Formula	Space group	System	Theory	Formation energy from the elements [eV atom⁻¹]	measured
CrAl₃	I4/mmm	NSP calculation	r2SCAN meta-GGA	-0.03	CrAl3 (phase not stated): formation enthalpy = -12 kcal/mol, or -0.13 eV/atom (298 K)
LaAgO₂	R-3m	-	r2SCAN meta-GGA	-2.37	-
Nb₂Pt₃	Immm	-	r2SCAN meta-GGA	-0.72	-
Rb2KSbBr6	Fm-3m	-	r2SCAN meta-GGA	-1.44	-
SrGa₂O₄	C2	-	r2SCAN meta-GGA	-2.42	-
SiSe	Cmc21	-	rev-vdW-DF2	-0.26	-
Y₃CuO	Cmcm	NSP calculation	r2SCAN meta-GGA	-1.35	-
WC-type RuB	-	-	r2SCAN meta-GGA	-0.36	-
Lu₂Co₃Al	R-3m	-	r2SCAN meta-GGA	-0.30	-
Cu₅O₂(AsO₄)₂	P-1	-	HSEsol	-1.01	-
Mg2Ti5C3	R-3m	-	DFT (PBEsol)	-0.60	-
YNiSi₃	Cmmm	NSP calculation	r2SCAN meta-GGA	-0.71	-
cubic Laves phase NaPt₂	-	-	r2SCAN meta-GGA	-0.45	-
Ca2Zn7Al	P-4m2	-	DFT (PBEsol)	-0.24	-
CaIrF6	R-3	-	r²SCAN+rVV10	-2.65	-
calcite-type ScBO3	R-3c	-	SCAN	-3.31	-